A 2D form of orthorhombic germanium(II) sulfide (5 layers) was studied in DFT-LDA (remark: doubtful), where its cleavage energy equals 0.47 J/m2.
A 2D form of rhombohedral CdCl2 (cadmium(II) chloride) (#166) (3 layers) was studied in PBE+D3(BJ), where its cleavage energy equals 0.20 J/m2.
A 2D form of rhombohedral AsSbSe2Te (#160) (3 layers) was studied in PET-OMat-S+D3(BJ) (machine-learned potential), where its cleavage energy equals 0.39 J/m2.
Within PBE+D3, a sheet of HAlO2 (Cmc21) (1 layer) is found to have a cleavage energy of 1.15 J/m2.
A 2D form of rhombohedral Bi2Te3 (bismuth(III) telluride) (#166) (1 layer) was studied in PBE+D3, where its cleavage energy equals 0.35 J/m2.
A 2D form of 2H-molybdenum(IV) telluride (3 layers) was studied in DFT-LDA, where its cleavage energy equals 0.25 J/m2.
Within DFT-LDA, a 2D form of rhombohedral Bi3Se4 (#166) (1 layer) is found to have a cleavage energy of 0.28 J/m2.
A 2D form of monoclinic BiSbSeTe2 (#6) (2 layers) was studied in PET-OMAD-S+D3(BJ) (machine-learned potential), where its cleavage energy equals 0.79 J/m2.